Q: What does PBEsol on r2SCAN geometries give for the model's 2 Mo atoms bonded to nine Mo and one O in the electrode in a stack of Mo(110)–amorphous Al2O3–Mo(110) junction with O added at an areal density of 6.2 nm⁻² (remark: atoms' shifts narrowly missed their lab check; one small model of the interface; the stack has a lower, rebuilt form)?
A: The average initial-state shift of the molybdenum 3d binding energy with respect to its mean value inside the electrode is -0.01 eV, the minimum initial-state ΔE_B(Mo 3d) relative to the mean E_B inside the electrode is -0.07 eV and the highest molybdenum 3d core-level binding-energy shift (initial state) from the average over the interior of the electrode is 0.06 eV.